Calculations on a 3-atom Bi cluster on bare RuAl(110) (lowest form found, unreacted with the surface) with r2SCAN+rVV10 (remark: this method missed its lab check; the program warned about an electronic state; the slab's magnetism may be an artefact) yield an island binding energy per atom with respect to well-separated adatoms (> 0 if bound) of 0.04 eV, a detachment energy of one atom to an isolated adatom of 0.07 eV and an average binding energy per atom of the supported cluster, free-atom reference (positive = bound) of 3.90 eV.
Calculations on Mn cluster with 4 atoms on Mo(110) (lowest-energy structure found, unreacted with the surface) with RPBE (remark: the same calculation in r2SCAN+rVV10 missed its lab check) yield an island binding energy per atom with respect to well-separated adatoms (> 0 if bound) of 0.24 eV, a detachment energy of one atom to an isolated adatom of 0.41 eV, an average binding energy per atom of the supported cluster, free-atom reference (positive = bound) of 3.09 eV and an E_frag (2 + 2 atoms, fragments adsorbed) of 0.53 eV.
Calculations on the Rh_2 cluster on W(110) with a 1/2 ML (2×1) O overlayer in threefold hollows (lowest-energy configuration found, surface reaction allowed) with RPBE (remark: the same calculation in r2SCAN+rVV10 missed its lab check; it reacts with the surface, and a lower structure may well be missing) yield an island binding energy per atom with respect to well-separated adatoms (> 0 if bound) of 0.10 eV, an energy per atom relative to the bulk metal of 0.01 eV and an average binding energy per atom of the supported cluster, free-atom reference (positive = bound) of 4.98 eV.
Calculations on a 2-atom Re cluster on a free monolayer of MoS2, with one top S in 16 missing (lowest form found, unreacted with the surface) with DFT (PBEsol) (remark: the same calculation in r2SCAN+rVV10 missed its lab check; each separated part has a vacancy of its own; rests on an intact structure that is metastable against reacting with the surface; the flat form isn't level) yield an island binding energy per atom with respect to well-separated adatoms (> 0 if bound) of 0.33 eV and a detachment energy of one atom to an isolated adatom of 0.67 eV.